First-principles data

Q: What does a mean-field microkinetic model on rev-vdW-DF2 (worse than guessing on published processes) give for the CoSi2 film grown by thermal ALD from sequential Co(CO)3(NO) and Si2H6 exposures, in that order, on Si-terminated CoSi2(111) (doses: 10 Pa for 2 s then 100 Pa for 10 s, with 5 s purges) (remark: this model missed its lab check; the model has no sink for the precursor's carbon, so any that stays limits growth; saturation is unsure, as dense layers rebuild the surface; no growth of CoSi2, with solid Si3N4 favoured; that may be false, as this functional puts deposition too far uphill; not yet steady)?
A: The net Co growth per cycle (300 °C) is 0.031 atoms/nm², the net Si growth per cycle (300 °C) is 0.062 atoms/nm², the net Co growth per cycle (400 °C) is 0.024 atoms/nm² and the net Si growth per cycle (400 °C) is 0.048 atoms/nm².

Task: estimate the a mean-field microkinetic model on optB88-vdW//rev-vdW-DF2 (worse than guessing on published processes) result for thermal ALD of CoSi on Co/Si-terminated CoSi(100) from Co(acac)3, then SiH3CH3 (doses: 10 Pa for 2 s then 100 Pa for 10 s, with 5 s purges, acac: acetylacetonate) (remark: this model missed its lab check; the model has no sink for the precursor's carbon, so any that stays limits growth; no growth of CoSi, with solid SiO2 favoured; that may be false, as this functional puts deposition too far uphill; not yet steady).
Answer: net Co growth per cycle (100 °C) 0.00 atoms/nm² and net Si growth per cycle (100 °C) 0.00 atoms/nm²